Calculations on the point defect N_O in wurtzite ZnO in #186 (q = -1, defect density 1×10²⁰ cm⁻³, without phonon-carrier scattering, orientational average) with PBEsol (partly with r²SCAN force constants) + T-matrix and Boltzmann transport (remark: the same calculation in r2SCAN missed its lab check on dopants that give free carriers; the defect's scattering is probably a little low) yield a lattice thermal conductivity suppression (1 − κL/κL,0) at room temperature of 5.3 % and a Δ(1/κ) at room temperature of 1.2 m K/kW.
Calculations on the point defect N_Si in diamond cubic Si (q = 0, 1 unpaired e⁻, off-site N, n_def = 1 × 10²⁰ cm⁻³) with HSE06 (partly with r²SCAN force constants) + T-matrix and Boltzmann transport (remark: the same calculation in r2SCAN missed its lab check; leaves out scattering by the defect's spin or reorientation; from a small supercell, whose images affect the defect strongly) yield a lattice thermal conductivity suppression (1 − κL/κL,0) at room temperature of 47 % and a Δ(1/κ) at room temperature of 5.0 m K/kW.
Calculations on the point defect B_Sb in zinc-blende GaSb in #216 (N_defect = 1e20 cm^-3, charge state -2, free-carrier scattering omitted) with r²SCAN + T-matrix and Boltzmann transport (remark: this method missed its lab check on dopants that give free carriers; the defect's scattering is probably a little low) yield a lattice thermal conductivity suppression (1 − κL/κL,0) at room temperature of 38 % and a Δ(1/κ) at room temperature of 17 m K/kW.
With PBEsol (partly with r²SCAN force constants) + T-matrix and Boltzmann transport, we obtain for the point defect Er_Ga in β-Ga2O3 in #12 (oct. Ga site, uncharged, defect conc. 1E20/cm³, direction-averaged) (remark: the same calculation in r2SCAN missed its lab check; probably a little high, from the phonon mesh) a lattice thermal conductivity suppression (1 − κL/κL,0) at room temperature of 25 % and a Δ(1/κ) at room temperature of 19 m K/kW.